Simulation summary

Crystal; Symmetry; Case; Method; Remark; Result; measured
Ba₄Si₃Br₂; P2₁/c; -; diffusion Monte Carlo on cohesion (with LDA's fixed nodes, against r2SCAN+rVV10); -; DMC correction to the cohesive energy -0.26 eV atom⁻¹; -
Ba₂OTe; P4/nmm; -; diffusion Monte Carlo on cohesion (with LDA's fixed nodes, against r2SCAN+rVV10); -; DMC correction to the cohesive energy -0.30 eV atom⁻¹; -
Ca₂Al₃Si; R-3m; -; r²SCAN; -; net magnetization 0.00 μB per atom; -
Ti₂Mn₄Al₃; I4/mmm; -; r²SCAN; -; "spin-spiral energy gain over the lowest collinear state 0.0 meV per magnetic atom; spin-spiral rotation angle per unit length 0 ° per nm; deviation from collinearity of the nearest mutually rotated spins in the spin spiral 0.00 deg; proportion of the spin-twist energy penalty cancelled by competing interactions 0.00 %"; -
AgBiBr4; P2/m; -; HSE; -; computed minimum direct energy gap 2.48 eV; -
CaIn₂SnN₄; I-42m; -; r²SCAN; -; "crystallographic density Dx 5.75 g/cm³; energy relative to competing phases 63 meV per atom; crystal binding energy relative to isolated atoms 3.96 eV atom⁻¹"; -
antifluorite Na₂O; -; -; HSE; -; computed minimum direct energy gap 3.50 eV; -
Ni₃Cu₂Ga; Cmmm; -; r²SCAN; -; average volume per atom 11.2 Å^3/atom; -
Mg2V2O7; C2/c; -; r²SCAN; -; "crystallographic density Dx 2.98 g/cm³; energy relative to competing phases 9 meV per atom; crystal binding energy relative to isolated atoms 5.74 eV atom⁻¹"; Mg2V2O7 (triclinic, P-1): density 3.26 g/cm³ (from X-ray cell)
Mn2Ti3Sn(PO4)6; R3; (0001) surface; r²SCAN; -; surface energy σ 0.65 J/m2; -
Ta₂Mn₃Si; P6₃/mmc; -; r²SCAN; -; "largest site-resolved magnetic moment 2.00 Bohr magnetons; net magnetization 0.00 T; magnitude of the spin polarization at the Fermi level 0.00 %; energetic preference for ferromagnetism over the lowest-lying alternative ordering -19 meV per magnetic atom"; -
YNi₃Si₃; I4/mmm; -; r²SCAN; -; formation energy from the elements -0.75 eV atom⁻¹; -
Y₂MoO₆; P2₁2₁2₁; -; r²SCAN; -; net magnetization 0.00 μB per atom; -
cryolite-type Na₃ScF₆; -; -; HSE; -; computed minimum direct energy gap 9.48 eV; -
sulvanite-type Cu₃TaTe₄; -; -; r2SCAN+rVV10; -; K0 38 GPa; -
(113) Ca₂ZnGe₃ surface; Fddd; -; r²SCAN; perhaps lowered by a distortion; surface energy σ 0.71 J/m2; -
Tl₃SiTe₃; P-1; -; r2SCAN+rVV10; -; net magnetization 0.00 μB per atom; -
Sr₃Zr₂O₇; Ccce; -; HSE; -; computed bandgap energy 5.44 eV; -
BaDy₂NiO₅; Immm; -; HSE; 4f levels left out; computed bandgap energy 3.60 eV; -
Fe4GaAl3; P2/m; -; revTPSS; -; average volume per atom 11.7 Å^3/atom; -
SrCa₂(CO₃)₃; P31c; -; r²SCAN; -; "crystallographic density Dx 2.97 g/cm³; energy relative to competing phases 26 meV per atom; crystal binding energy relative to isolated atoms 6.04 eV atom⁻¹"; -
TiO; P-62m; -; r²SCAN; -; K0 234 GPa; -
Pb₂V₃O₉; Cc; -; the RPA on the spins' coupling (on r2SCAN+U's orbitals); too small to rank the orders; E_AFM − EFM (RPA) -1 meV per magnetic atom; -
(100) NdP₅ surface; P2₁/m; -; r²SCAN; 4f levels left out; ionisation energy 4.04 eV; -